With EAM (force field), we obtain for Ni8Zr7Ti intermetallic (space group No. 139) a shear modulus (Hill average) of 51.07 GPa, a Young's modulus (Hill average) of 135.7 GPa, a highest zone-centre vibration of the computed cell of 272.8 cm⁻¹, a Poisson's ratio (Hill average) of 0.328, a longitudinal speed of sound in a polycrystal of 5.063 km/s and a transverse speed of sound in a polycrystal of 2.561 km/s.
Calculations on the niobium molybdenum chromium nitride Nb3Mo2CrN6 (space group No. 12) with optB88-vdW (remark: not the ground state; doubtful) yield a calculated band gap of 0.00 eV.
With HISS, we obtain for Hf4BiAsP2 (space group No. 187) a calculated band gap of 0.00 eV.
With MS1, we obtain for Si substituting for Al (site 5 of 6) in Al3N2P (space group Cm) (1 in 36) (remark: doubtful: it includes the strain energy of another functional's geometry) a substitution energy of 1.39 eV.
With r2SCAN+rVV10, we obtain for substitutional Al on the Zn site in Cu4Zn3 intermetallic (space group No. 148) (16.7% Al doping) a density of states within about 0.4 eV of the Fermi level of 0.241 states/eV per atom.
With r2SCAN, we obtain for the potassium sodium zinc fluoride K2NaZnF6 (space group No. 225) a calculated band gap of 0.00 eV.
With HSE06, we obtain for the zinc cadmium telluride Zn5Cd3Te8 (space group No. 1) a calculated band gap of 1.91 eV.
With PBEsol, we obtain for a neutral vacant In site (site 2 of 6) in indium aluminum antimonide In6AlSb7 (space group No. 1) (28-atom host supercell, chemical potentials taken from the elemental phases) (remark: doubtful) a formation energy of 2.29 eV.